Relaxed structures from a DFT study of interstitial O near the interface of amorphous HfO2 on amorphous Al2O3

They can include metastable forms and reference structures, such as a clean host or a free molecule. Learned potentials proposed many of the starting structures, and made any amorphous part.

A periodic cell (Al104Hf80O317, charge -2), relaxed in HSE06:
501
Lattice="11 11 0 -11 11 0 0 0 23.3476" pbc="T T T"
Al 1.595 1.97 0.028
Al 3.365 7.246 0.036
Al -3.261 16.719 0.006
Al 3.275 18.08 0.014
O 0.919 4.509 0.146
Al -3.045 5.427 0.058
O 0.701 15.518 0.128
Hf 0.125 6.547 0.193
Hf -0.025 17.61 0.169
Hf 1.174 9.466 0.41
Hf -9.403 9.756 0.447
O -8.482 11.529 0.363
Hf 4.696 13.223 0.365
O -0.995 2.912 0.529
Hf -6.239 13.139 0.471
O -1.298 13.973 0.544
O 3.847 5.577 0.551
O 7.114 7.287 0.576
O 2.417 11.142 0.629
Hf -5.998 9.54 0.746
O 3.543 16.366 0.655
Hf -2.798 12.748 0.819
Hf 8.252 12.99 0.848
Hf 4.518 10.015 1.047
O -0.722 8.348 1.105
Hf -2.906 8.788 1.055
Hf 8.043 8.969 1.082
O 1.712 18.722 1.071
O -2.985 6.744 1.245
O 1.814 7.58 1.165
O -1.067 19.133 1.218
O -3.045 4.216 1.375
O -6.632 7.581 1.425
O 4.426 7.925 1.379
O -2.435 10.878 1.479
O 8.587 11.061 1.506
O -3.572 16.016 1.623
O 1.01 12.934 1.71
O 1.252 2.07 1.804
O 6.331 9.866 1.848
Hf 5.355 5.8 1.921
O 5.114 14.668 1.851
O -5.905 14.765 1.95
O -0.615 5.73 1.995
O -7.621 9.919 2.006
O 4.441 12.148 2.001
O -0.876 16.576 2.024
O -4.629 9.657 2.135
Hf 0.059 14.776 2.136
Hf 0.17 3.835 2.196
O -6.475 12.238 2.175
Hf 4.846 16.649 2.275
O 0.976 20.904 2.445
O 1.015 9.758 2.453
O 7.077 12.798 2.643
O -3.821 12.736 2.68
O 3.521 9.993 2.785
Hf 2.39 11.735 2.782
Hf -8.472 11.772 2.788
Hf -2.6 5.286 2.986
O 1.623 15.479 3.043
Hf 2.752 19.228 2.995
O 1.739 4.446 3.09
Hf 2.888 8.065 3.099
Hf -0.329 8.202 3.137
Hf -0.401 19.46 3.145
O -2.445 8.969 3.191
O 8.453 9.093 3.192
Hf -2.532 16.286 3.319
O -4.459 6.342 3.379
O 3.927 6.353 3.366
Hf -3.499 10.841 3.397
Hf 7.437 10.945 3.374
O -1.38 3.589 3.535
O -4.367 17.5 3.534
Hf 5.337 13.62 3.613
O -1.425 14.487 3.556
O 3.651 17.546 3.589
Hf -5.648 13.668 3.676
O 1.106 18.31 3.727
O 1.238 7.126 3.752
O 3.517 12.9 4.137
O -1.601 6.86 4.183
O -7.446 12.865 4.228
O 4.532 15.448 4.233
O -1.582 18.012 4.191
O -3.878 4.03 4.282
O -3.867 14.988 4.349
O -1.952 11.566 4.519
O 9.006 11.673 4.488
O -9.658 11.9 4.455
O 1.309 11.868 4.481
Hf 2.623 5.239 4.637
O -7.708 9.157 4.643
O -6.449 15.287 4.605
Hf 2.454 16.248 4.639
Hf -3.522 7.873 4.698
Hf 7.469 7.969 4.748
O 6.414 9.806 4.782
O -4.446 9.794 4.934
Hf -2.564 2.631 5.017
O 3.208 8.538 5.01
O -0.196 9.106 4.956
Hf -2.575 13.517 5.05
O -0.277 20.247 5.004
O -4.514 12.613 5.207
O 6.468 12.642 5.159
Hf -0.183 0.195 5.475
Hf -0.186 11.051 5.484
O 1.937 3.568 5.616
Hf -5.319 5.554 5.638
O -5.392 7.566 5.607
O 1.899 14.548 5.588
Hf -5.27 16.592 5.655
O -3.246 17.094 5.802
O -3.36 6.146 5.875
O 5.768 7.627 5.876
Hf 4.645 9.31 6.033
Hf -6.316 9.359 5.981
O 1.31 6.063 6.097
Hf -0.501 7.185 6.104
O 4.186 11.301 6.075
Hf 2.627 12.649 6.092
Hf -8.342 12.684 6.13
O -0.949 16.099 6.129
O 1.282 17.108 6.085
Hf -0.521 18.237 6.089
O -0.668 2.163 6.207
O -0.974 5.116 6.19
O -2.39 8.554 6.187
O -6.785 11.322 6.168
O -0.675 13.078 6.211
O 8.592 8.604 6.265
O 3.823 5.917 6.477
O 3.769 16.827 6.469
O -2.89 3.212 6.903
O 1.433 11.019 6.852
O -9.581 11.071 6.855
O 4.366 13.876 6.923
O -2.871 14.17 6.921
Hf 0.632 4.15 7.031
O -6.63 13.846 7.044
Hf 0.608 15.121 7.033
Hf -5.302 12.281 7.204
Hf 5.666 12.28 7.158
O 0.902 8.213 7.343
O 0.916 19.241 7.318
O -1.085 10.592 7.39
O 9.891 10.683 7.398
O -4.765 5.016 7.538
Hf -2.606 5.144 7.515
Hf -3.073 9.814 7.519
O -3.245 11.802 7.527
O 7.717 11.86 7.529
O -4.717 16.01 7.531
Hf -2.575 16.113 7.488
Hf 7.92 9.874 7.576
Hf 2.547 6.974 7.666
O -5.114 10.117 7.706
O 5.876 10.158 7.689
Hf 2.523 17.958 7.706
O -7.293 8.686 7.753
O 1.615 13.437 7.835
O 1.618 2.462 7.874
O -1.427 6.946 7.888
O 3.7 8.723 7.854
O -1.392 17.92 7.877
Hf -1.581 1.835 8.079
Hf -1.559 12.786 8.079
O 1.513 5.352 8.431
Hf 0.651 9.94 8.379
O -0.931 14.806 8.431
O 1.495 16.313 8.414
Hf 0.625 20.975 8.358
O -0.937 3.828 8.453
Hf 4.838 15.047 8.604
O -7.113 11.812 8.74
O 3.858 11.826 8.659
Hf -6.095 15.043 8.658
O 5.966 13.39 8.914
O -4.97 13.365 8.959
O 4.132 5.906 9.322
O -2.641 9.23 9.336
O 4.094 16.911 9.306
O -0.008 0.831 9.381
O 8.375 9.251 9.36
Hf -6.716 9.918 9.387
Hf 4.281 9.964 9.42
O -0.007 11.806 9.371
O -2.62 16.485 9.542
O -2.637 5.497 9.562
Hf -8.784 12.67 9.64
Hf 2.205 12.662 9.615
O 3.204 3.518 9.717
O -8.879 10.332 9.729
O 3.17 14.523 9.707
O 2.129 10.356 9.755
Hf -1.572 7.346 9.877
O -0.004 8.69 9.939
Hf -1.572 18.34 9.867
O 2.197 18.309 9.904
O -0.021 19.703 9.916
O -2.136 2.189 9.999
O 2.258 7.325 9.955
O -5.218 8.443 10
O 5.777 8.486 10.018
O -2.104 13.175 10
Hf 2.206 5.232 10.304
Hf 2.166 16.237 10.309
O 5.858 10.974 10.42
Hf -1.417 4.068 10.529
O -5.189 10.924 10.461
Hf -1.417 15.052 10.518
O 0.796 3.804 10.579
O 0.776 14.787 10.563
O -5.388 14.98 10.804
O 5.602 15.006 10.797
Hf -6.456 7.132 10.877
Hf 4.516 7.17 10.87
Hf -5.443 12.883 10.892
Hf 5.581 12.921 10.87
O -0.485 6.053 11.022
O -0.468 17.052 11.001
Hf -3.763 9.598 11.054
Hf 7.239 9.616 11.064
O -7.372 8.936 11.207
O 3.636 8.992 11.245
O 3.705 12.497 11.25
Hf -0.82 0.86 11.297
Hf -0.82 11.856 11.304
O -7.316 12.507 11.301
Hf 1.51 19.903 11.344
Hf 1.525 8.9 11.369
O -2.63 7.879 11.501
O -2.628 18.883 11.493
O 1.259 1.45 11.607
O 1.274 12.451 11.585
O -2.767 11.268 11.752
O 8.238 11.281 11.768
O 3.218 5.964 12.022
O -4.858 6.499 12.031
O 6.141 6.513 11.999
O -2.761 15.423 12.028
Al -4.484 15.774 12.034
O 3.208 16.956 12.011
O -0.848 2.714 12.114
O -2.765 4.429 12.052
Al -4.487 4.755 12.06
O -0.021 10.121 12.109
O -0.84 13.71 12.122
O -0.037 21.116 12.101
Al 0.855 3.186 12.24
Al 0.861 14.171 12.23
Al 2.73 12.207 12.728
O -4.578 13.032 12.711
O 6.451 13.083 12.696
Al -0.257 6.271 12.778
O 1.113 7.447 12.836
Al -8.296 12.21 12.766
Al -0.254 17.269 12.761
O 1.11 18.447 12.816
Al -3.513 7.326 12.985
O -4.17 9.082 12.995
O 6.83 9.095 12.994
Al -3.52 18.329 12.967
O 0.623 4.774 13.121
O 0.652 15.776 13.089
O -8.889 10.429 13.193
O 2.116 10.469 13.221
Al -2.919 12.308 13.321
Al 8.108 12.333 13.324
O 2.217 2.915 13.367
O 2.217 13.89 13.371
O -1.932 17.319 13.537
O -1.937 6.324 13.56
Al 2.747 6.609 13.64
Al 2.736 17.599 13.633
O -6.821 11.651 13.728
O -1.196 11.729 13.661
O 4.235 11.653 13.656
O 9.814 11.734 13.674
O -4.417 15.629 13.816
O -4.426 4.602 13.852
Al 0.317 10.665 13.876
Al -2.638 15.527 13.941
Al 0.319 21.655 13.864
Al -2.638 4.54 13.97
O -7.475 8.177 14.004
O 3.524 8.21 14.008
Al -5.405 12.516 14.24
Al 5.616 12.551 14.2
O -2.376 2.805 14.293
Al -7.464 9.99 14.275
Al 3.565 10.028 14.265
O -2.407 13.79 14.276
O 4.376 5.903 14.481
O -3.994 11.444 14.52
O 7.01 11.473 14.516
O 4.363 16.873 14.518
Al 1.517 4.062 14.69
O 6.75 7.31 14.728
Al -4.183 9.684 14.667
Al 6.832 9.708 14.661
Al 1.496 15.067 14.674
O -4.248 7.297 14.751
O 0.864 1.175 14.87
Al -0.788 2.1 14.912
O 0.825 12.178 14.916
Al -0.826 13.088 14.912
Al -6.111 7.538 15.047
Al 4.89 7.559 15.028
O 1.957 5.81 15.071
Al -5.6 15.649 15.098
Al 5.395 15.625 15.14
O 1.931 16.818 15.061
O -0.197 9.608 15.191
O -0.197 20.62 15.206
O -5.842 9.479 15.274
O 5.176 9.507 15.29
O -5.781 13.869 15.321
O -0.204 14.784 15.302
O -0.172 3.785 15.351
O 5.22 13.823 15.38
O -2.793 9.156 15.624
O 8.22 9.168 15.613
O -2.589 5.189 15.803
O -8.031 10.678 15.802
O 3.057 10.8 15.778
O -2.597 16.184 15.766
Al -2.808 7.285 15.918
Al -2.808 18.288 15.882
O 2.402 3.144 15.979
Al -8.805 12.28 16.033
Al 2.176 12.33 16.038
O 2.372 14.181 15.985
O -1.03 7.063 16.197
O -1.034 18.058 16.176
O -1.435 12.172 16.307
O 9.631 12.19 16.314
Al -0.771 5.16 16.432
Al -1.712 10.379 16.372
Al 9.324 10.395 16.354
Al -0.798 16.147 16.402
Al 0.053 8.434 16.479
Al 0.04 19.433 16.494
O -6.629 7.396 16.724
O 4.328 7.375 16.692
Al 2.252 6.228 16.807
Al 2.205 17.208 16.805
O -5.132 15.879 16.85
O 5.861 15.873 16.891
Al -6.645 10.26 16.981
Al 4.361 10.31 16.996
O -5.792 11.76 17.005
O 1.628 7.908 17.123
Al -5.522 13.414 17.074
O 1.607 18.885 17.142
Al 5.504 13.423 17.152
O 0.701 5.512 17.342
O 5.278 11.756 17.271
O -3.782 13.797 17.32
Al -3.354 15.584 17.299
O 0.683 16.442 17.308
Al -3.351 4.638 17.355
O 7.251 13.831 17.363
O -3.608 7.169 17.537
O -3.652 18.167 17.472
O -0.638 9.678 17.613
O 8.017 10.945 17.606
Al -2.547 12.59 17.583
Al 8.504 12.625 17.57
O -0.638 20.684 17.632
O -2.983 10.899 17.681
O -8.525 12.505 17.734
O 2.495 12.542 17.738
Al 2.565 3.343 17.767
Al 5.619 7.632 17.829
Al 2.528 14.374 17.778
O -1.418 4.335 17.921
O 3.208 5.152 17.85
Al -5.34 7.652 17.87
O -1.456 15.298 17.875
O 3.184 16.168 17.859
O -5.391 9.388 18.05
O 5.562 9.358 18.045
O -8.001 10.038 18.242
O 2.971 10.066 18.183
Al 4.92 4.957 18.418
O -6.573 14.148 18.367
O 4.406 14.184 18.419
Al 4.894 15.999 18.447
Al 2.128 8.652 18.654
Al 6.942 10.204 18.742
Al 2.116 19.626 18.675
O 1.179 3.544 18.884
Al -4.01 10.124 18.877
O 1.144 14.517 18.925
Al 0.164 5.046 19.021
Al 0.119 16.02 18.993
O -3.399 16.073 19.03
O -1.855 2.008 19.131
O -3.358 5.088 19.091
O -1.904 13.049 19.125
O -5.667 6.566 19.196
O 5.319 6.551 19.163
Al -0.293 10.362 19.216
Al 2.696 11.504 19.237
Al -2.977 17.906 19.219
Al -8.335 11.513 19.255
O -1.236 17.711 19.272
Al -0.294 21.352 19.257
Al -2.951 6.937 19.354
O -1.21 6.717 19.517
O 7.733 8.803 19.501
O 0.873 11.616 19.536
Al -2.146 3.794 19.585
O 0.672 8.951 19.628
O -10.152 11.636 19.564
Al -2.19 14.816 19.581
O -3.214 8.779 19.668
O 0.663 19.927 19.663
O 1.175 6.228 19.949
O 3.078 7.94 19.92
O 1.163 17.215 19.864
O 3.066 18.897 19.937
O 6.759 11.412 20.105
O -4.261 11.495 20.059
Al 0.997 2.343 20.17
O -8.239 13.055 20.214
Al 0.998 13.296 20.197
O -5.595 15.39 20.249
O 2.747 12.993 20.263
O 5.358 15.42 20.314
Al -0.049 18.432 20.306
Al 0.041 7.513 20.429
O 9.452 10.738 20.399
O -1.503 10.816 20.378
Al -6.988 14.216 20.404
Al 3.972 14.207 20.39
O -0.634 4.06 20.52
O 3.787 10.652 20.511
O -0.737 15.221 20.523
O -7.312 10.727 20.586
Al -2.703 12.275 20.553
Al 8.323 12.262 20.571
Al 2.748 6.345 20.757
O 7.856 14.02 20.849
Al 2.692 17.29 20.782
O -3.106 14.038 20.928
Al -5.252 6.044 21.048
Al 5.743 6.058 20.971
O -3.714 6.9 21.042
Al -7.037 8.953 21.032
O -3.699 17.928 20.958
O 3.065 4.586 21.105
Al 3.992 8.904 21.13
O -5.346 9.425 21.065
O 2.951 15.503 21.128
Al 7.274 8.667 21.203
Al -5.701 11.293 21.198
Al 5.305 11.277 21.221
O 5.69 9.362 21.42
O -5.915 13.205 21.437
O 5.064 13.211 21.384
Al -3.8 8.618 21.464
Al 6.402 14.452 21.63
O -6.695 6.838 21.743
O 4.373 7.001 21.692
Al -4.591 14.455 21.676
O 0.652 2.397 21.93
O 0.466 13.403 21.905
O -0.363 18.716 21.963
O 0.128 8.039 22.117
Al -1.39 10.595 22.117
Al 9.563 10.577 22.153
O -2.504 11.943 22.32
O 8.671 12.081 22.336
Al -0.468 3.806 22.364
O 2.025 6.397 22.41
O -2.375 9.203 22.424
Al -0.673 14.848 22.36
O -4.619 16.071 22.409
O 1.895 17.369 22.393
O -4.512 5.039 22.47
O 8.298 9.37 22.454
O -1.406 5.387 22.671
O -7.712 8.93 22.728
O 3.136 9 22.772
O -1.635 16.399 22.775
Al 2.657 4.704 22.892
O 0.129 10.964 22.902
Al 2.423 15.514 22.883
O 0.103 21.481 22.858
O -5.681 11.244 23.024
O 5.118 11.325 22.992
O -4.534 8.471 23.211
O 6.628 13.557 23.209
O 2.805 13.752 23.206
O -7.945 14.012 23.246
Al 1.325 12.522 23.306
O -4.355 13.668 23.337
